{"formula": "glassy GaF3", "case": "reaction Ga* + F* + H(Me2amd)(g) → Ga(Me2amd)* + HF(g) (Me2amd = N,N'-dimethylacetamidinate) at a top Ga atom (originally bonded to 5 F), 1.39 nm² supercell", "xc": "HSE06-D3(BJ)//r2SCAN+rVV10", "remark": "not checked against measurements; one site of one small amorphous model", "reaction energy of the ligand's uptake [eV]": -0.83}
{"formula": "HfF4(100) surface", "case": "reaction Hf(OH)3* + F* + H2O(g) → Hf(OH)4* + HF(g) at a top Hf atom (originally bonded to 6 F), 1.52 nm² supercell", "xc": "r2SCAN+rVV10", "remark": "not checked against measurements", "reaction energy of the ligand's uptake [eV]": 0.41}
{"formula": "fluorinated monoclinic ZrO2(-111), with 18.0 F per nm²", "case": "reaction ZrH* + F* + SiH4(g) → ZrH2* + SiH3F(g) at a top Zr atom (originally bonded to 6 F; already out on the surface, 6.4 Å from its lattice site), in a rebuilt form of the surface, 1.33 nm² cell", "xc": "RPBE//r2SCAN+rVV10", "remark": "not checked against measurements; includes a rearrangement of the surface; the surface has many rebuilt forms, and lower ones may exist; the surface is metastable, as it has a lower form", "reaction energy of the ligand's uptake [eV]": 0.41}
{"formula": "ZnF2(110)", "case": "reaction Zn* + PEt3(g) → Zn(PEt3)* at a top Zn atom (originally bonded to 5 F), 1.65 nm² cell", "xc": "RPBE//r2SCAN+rVV10", "remark": "not checked against measurements", "reaction energy of the ligand's uptake [eV]": -0.35}
{"formula": "bare anatase TiO2(101)", "case": "reaction Ti* + CH3COOH(g) → Ti(CH3COO)* + H* (on O) at a top Ti atom (originally bonded to 5 O), 1.55 nm² cell", "xc": "ωB97M-V//r2SCAN+rVV10", "remark": "not checked against measurements", "reaction energy of the ligand's uptake [eV]": -1.42}
{"formula": "BaF2(111) surface", "case": "reaction BaH* + F* + SiH4(g) → BaH2* + SiH3F(g) at a top Ba atom (originally bonded to 7 F), 1.48 nm² supercell", "xc": "HSE06-D3(BJ)//r2SCAN+rVV10", "remark": "not checked against measurements", "reaction energy of the ligand's uptake [eV]": 1.30}
{"formula": "CuCl(110)", "case": "reaction Cu* + Cl* + HBr(g) → CuBr* + HCl(g) at a top Cu atom (originally bonded to 3 Cl), 1.60 nm² cell", "xc": "ωB97M-V//r2SCAN+rVV10", "remark": "not checked against measurements; the whole slab distorted, so it may not be the real surface", "reaction energy of the ligand's uptake [eV]": -0.25}
{"formula": "α-AlF3(01-12) at its sixfold-coordinated site", "case": "reaction Al(acac)* + F* + Sn(acac)2(g) → Al(acac)2* + SnF(acac)(g) at a top Al atom (originally bonded to 6 F), 1.92 nm² supercell", "xc": "RPBE//r2SCAN+rVV10", "remark": "not checked against measurements; a state may be metastable", "reaction energy of the ligand's uptake [eV]": 1.09}
{"formula": "(110)-oriented rutile SnO2 with a bare surface", "case": "reaction Sn(OiPr)3* + iPrOH(g) → Sn(OiPr)4* + H* (on O) at a top Sn atom (originally bonded to 5 O), 1.29 nm² supercell", "xc": "r2SCAN+rVV10", "remark": "not checked against measurements; a state may be metastable; sensitive to the slab's thickness", "reaction energy of the ligand's uptake [eV]": -0.96}
{"formula": "SnF4(001) surface", "case": "reaction Sn* + F* + CF3COOH(g) → Sn(CF3COO)* + HF(g) at a top Sn atom (originally bonded to 6 F), 1.65 nm² supercell", "xc": "ωB97M-V//r2SCAN+rVV10", "remark": "not checked against measurements", "reaction energy of the ligand's uptake [eV]": 0.05}
{"formula": "α-PdCl2(110)", "case": "reaction Pd* + Cl* + HI(g) → PdI* + HCl(g) at a top Pd atom (originally bonded to 4 Cl), 1.55 nm² cell", "xc": "r2SCAN+rVV10", "remark": "not checked against measurements", "reaction energy of the ligand's uptake [eV]": -0.59}
{"formula": "a-SiO2 with 1.4 free OH/nm²", "case": "reaction Si(acac)* + Hacac(g) → Si(acac)2* + H* (on O) at a top Si atom (originally bonded to 4 O), 1.45 nm² supercell", "xc": "ωB97M-V//r2SCAN+rVV10", "remark": "not checked against measurements; a state may be metastable; another Si also takes a fifth neighbour, which the equation doesn't show; crowded by its periodic images; one patch of a glass that a learned potential made; the site is in a strained three-membered ring; the surface is metastable, as it has a lower form", "reaction energy of the ligand's uptake [eV]": -0.79}
{"formula": "LiF(100) surface", "case": "reaction Li* + PEt3(g) → Li(PEt3)* at a top Li atom (originally bonded to 5 F), 1.18 nm² supercell", "xc": "r2SCAN+rVV10", "remark": "not checked against measurements", "reaction energy of the ligand's uptake [eV]": -0.56}
{"formula": "β-ZrF4(100) with one additional formula unit of ZrF4", "case": "reaction Zr(PEt3)* + PEt3(g) → Zr(PEt3)2* at the added Zr atom (originally bonded to 6 F), 1.54 nm² supercell", "xc": "r2SCAN+rVV10", "remark": "not checked against measurements; a state may be metastable; crowded by its periodic images", "reaction energy of the ligand's uptake [eV]": -1.25}
{"formula": "MnCl2(10-14) surface", "case": "reaction Mn(HCOO)* + Cl* + HCOOH(g) → Mn(HCOO)2* + HCl(g) at a top Mn atom (originally bonded to 5 Cl), 1.58 nm² supercell", "xc": "rev-vdW-DF2//r2SCAN+rVV10", "remark": "not checked against measurements", "reaction energy of the ligand's uptake [eV]": 0.17}
{"formula": "β-PbF2 (111) surface", "case": "reaction PbH* + F* + SiH4(g) → PbH2* + SiH3F(g) at a top Pb atom (originally bonded to 7 F), 1.35 nm² supercell", "xc": "r2SCAN+rVV10", "remark": "not checked against measurements; a state may be metastable; may include a rearrangement of the surface", "reaction energy of the ligand's uptake [eV]": 0.41}
{"formula": "fluorinated Y2O3(111) surface of the bixbyite phase at a F coverage of 3.1 nm⁻²", "case": "reaction YH* + F* + H2(g) → YH2* + HF(g) at a top Y atom (originally bonded to 3 O and 3 F), 1.94 nm² supercell", "xc": "rev-vdW-DF2//r2SCAN+rVV10", "remark": "not checked against measurements", "reaction energy of the ligand's uptake [eV]": 2.37}
{"formula": "MgF2(110)", "case": "reaction Mg* + N2H4(g) → Mg(N2H4)* at a top Mg atom (originally bonded to 5 F), 1.58 nm² cell", "xc": "HSE06-D3(BJ)//r2SCAN+rVV10", "remark": "not checked against measurements", "reaction energy of the ligand's uptake [eV]": -2.02}
{"formula": "SrF2(111) surface", "case": "reaction Sr* + F* + HNMe2(g) → Sr(NMe2)* + HF(g) at a top Sr atom (originally bonded to 7 F), 1.29 nm² supercell", "xc": "r2SCAN+rVV10", "remark": "not checked against measurements", "reaction energy of the ligand's uptake [eV]": 2.22}
{"formula": "surface-fluorinated α-Al2O3(0001), 10.2 F nm⁻²", "case": "reaction Al* + en(g) → Al(en)* (en = ethylenediamine) at a top Al atom (originally bonded to 3 F and 3 O), surface: rebuilt, cell area: 1.37 nm²", "xc": "RPBE//r2SCAN+rVV10", "remark": "not checked against measurements; a state may be metastable; the surface has many rebuilt forms, and lower ones may exist", "reaction energy of the ligand's uptake [eV]": -1.95}
{"formula": "CuCl2(001) surface", "case": "reaction Cu* + CNCH3(g) → Cu(CNCH3)* at a top Cu atom (originally bonded to 4 Cl), 1.67 nm² supercell", "xc": "rev-vdW-DF2//r2SCAN+rVV10", "remark": "not checked against measurements; a lower magnetic state may exist; a structure isn't fully relaxed; another spin state is close in energy; includes a change of distant moments; its electronic state is in doubt", "reaction energy of the ligand's uptake [eV]": -1.22}
{"formula": "fivefold site on the (01-12) surface of FeF3", "case": "reaction Fe* + F* + HCl(g) → FeCl* + HF(g) at a top Fe atom (originally bonded to 5 F), 1.33 nm² supercell", "xc": "RPBE//r2SCAN+rVV10", "remark": "not checked against measurements; a state may be metastable", "reaction energy of the ligand's uptake [eV]": 0.24}
{"formula": "GaN(0001), with three Cl for every four top Ga atoms", "case": "reaction Ga* + Cl* + HNMe2(g) → Ga(NMe2)* + HCl(g) at a top Ga atom (originally bonded to 3 N and 2 Cl), 1.05 nm² cell", "xc": "rev-vdW-DF2//r2SCAN+rVV10", "remark": "not checked against measurements; the polar slab has an unscreened field", "reaction energy of the ligand's uptake [eV]": 1.23}
{"formula": "fivefold site on the (100) surface of ScF3", "case": "reaction Sc(SCH3)2* + F* + CH3SH(g) → Sc(SCH3)3* + HF(g) at a top Sc atom (originally bonded to 5 F), 1.62 nm² supercell", "xc": "r2SCAN+rVV10", "remark": "not checked against measurements; a state may be metastable; includes a rearrangement of the surface", "reaction energy of the ligand's uptake [eV]": 0.98}
{"formula": "(100)-oriented CaO with a clean surface", "case": "reaction CaCl2* + NH3(g) → CaCl2(NH3)* at a top Ca atom (originally bonded to 5 O), 1.37 nm² supercell", "xc": "r2SCAN+rVV10", "remark": "not checked against measurements; a state may be metastable", "reaction energy of the ligand's uptake [eV]": -0.18}
{"formula": "NiF2(110) surface", "case": "reaction Ni* + F* + H(Me2amd)(g) → Ni(Me2amd)* + HF(g) (Me2amd = N,N'-dimethylacetamidinate) at a top Ni atom (originally bonded to 5 F), 1.20 nm² supercell", "xc": "RPBE//r2SCAN+rVV10", "remark": "not checked against measurements", "reaction energy of the ligand's uptake [eV]": 0.09}
{"formula": "chlorinated (-111) facet of m-HfO2 carrying 9.2 Cl per square nanometre", "case": "reaction Hf(CF3COO)3* + Cl* + CF3COOH(g) → Hf(CF3COO)4* + HCl(g) at a top Hf atom (originally bonded to 4 O and 3 Cl), 1.31 nm² supercell", "xc": "ωB97M-V//r2SCAN+rVV10", "remark": "not checked against measurements; includes the strain of a crowded layer; may include a rearrangement of the surface", "reaction energy of the ligand's uptake [eV]": -0.20}
{"formula": "clean (010) facet of β-Ga2O3", "case": "reaction Ga(SCH3)2* + CH3SH(g) → Ga(SCH3)3* + H* (on O) at a top Ga atom (originally bonded to 3 O), 1.37 nm² supercell", "xc": "ωB97M-V//r2SCAN+rVV10", "remark": "not checked against measurements; a state may be metastable; the surface is metastable, as it has a lower form", "reaction energy of the ligand's uptake [eV]": -1.31}
{"formula": "(100)-oriented NiO with a clean surface", "case": "reaction NiCl2(PMe3)* + PMe3(g) → NiCl2(PMe3)2* at a top Ni atom (originally bonded to 5 O), 1.38 nm² supercell", "xc": "RPBE//r2SCAN+rVV10", "remark": "not checked against measurements", "reaction energy of the ligand's uptake [eV]": 0.02}
{"formula": "LaCl3(10-10) surface", "case": "reaction La* + Cl* + CF3COOH(g) → La(CF3COO)* + HCl(g) at a top La atom (originally bonded to 8 Cl), 1.96 nm² supercell", "xc": "r2SCAN+rVV10", "remark": "not checked against measurements", "reaction energy of the ligand's uptake [eV]": -0.38}
{"formula": "glassy HfF4", "case": "reaction Hf(C2H5)3* + F* + Zn(C2H5)2(g) → Hf(C2H5)4* + ZnF(C2H5)(g) at a top Hf atom (originally bonded to 6 F), 1.39 nm² supercell", "xc": "HSE06-D3(BJ)//r2SCAN+rVV10", "remark": "not checked against measurements; one site of one small amorphous model", "reaction energy of the ligand's uptake [eV]": 2.29}